Simulation summary

## IrTi2 (I4/mcm), on the lattice of Zr2Ir
r2SCAN results
average nearest-neighbor distance: 2.770 angstrom
average distance from the Ti site to its 15 nearest neighbors: 3.292 angstrom

## CuAl5 (Pmmm), on the lattice of AgAl5
r2SCAN results
average nearest-neighbor distance: 2.776 angstrom
average distance from the Cu site to its 12 nearest neighbors: 2.805 angstrom

## Re4S3Se5 (P3m1), on the lattice of W4S3Se5
r²SCAN+D3(BJ) results
average nearest-neighbor distance: 2.445 angstrom
average distance from the Re site to its 6 nearest neighbors: 2.465 angstrom

## SnCdF6 (Fm-3m), on the lattice of CaSnF6
r2SCAN results
average nearest-neighbor distance: 2.009 angstrom
average distance from the Cd site to its 6 nearest neighbors: 2.237 angstrom

## CrTiC2 (R3m), on the lattice of TiMoC2
r2SCAN results
average nearest-neighbor distance: 2.126 angstrom
average distance from the Cr site to its 6 nearest neighbors: 2.122 angstrom

## Pb2MgSnS4 (Pmm2), on the lattice of Pb2CdSnS4
r2SCAN results
average nearest-neighbor distance: 2.802 angstrom
average distance from the Mg site to its 6 nearest neighbors: 2.783 angstrom

## Ni2La (Fd-3m), on the lattice of LaRh2
r2SCAN results
average nearest-neighbor distance: 2.861 angstrom
average distance from the Ni site to its 6 nearest neighbors: 2.705 angstrom

## CaMg3 (P6_3/mmc), on the lattice of Mg3Y
r2SCAN results
average nearest-neighbor distance: 3.196 angstrom
average distance from the Ca site to its 12 nearest neighbors: 3.316 angstrom